Within DFT-HSE06, interstitial O in amorphous InGaZnO4 (at a site where it rests at charge 0 as a peroxide ion, with O bonded to Ga at 1.86 Å, Ga at 2.25 Å, and O bonded to Zn at 1.92 Å, Fermi level at the conduction band minimum, against ½O2) (remark: a learned potential made the glass; not checked against measurements, and a related check on crystals missed; one site in one model) is found to have a formation energy in charge state -2 of -1.55 eV.
Mo_Co at the Si-terminated CoSi₂(111)/N-terminated WC-type TaN(0001) coincidence interface (solute coverage 1 atom per 0.86 nm², 7:12 coincidence cell, 10.9° rotation, TaN strained -2.2% and -2.2%) was studied in DFT-r2SCAN (remark: this method missed its lab check; an idealized interface, with no sites tried inside the TaN; a lower structure may exist; the clean interface may be only metastable; the conductor would break within itself first; the fracture surfaces are metastable), where its change in ideal work of separation per segregant atom, Rice-Wang thermodynamic model, segregant on the TaN fracture surface (negative if embrittling) equals 0.14 eV and its ΔW_sep (solute on the TaN fracture surface) equals 0.03 J/m².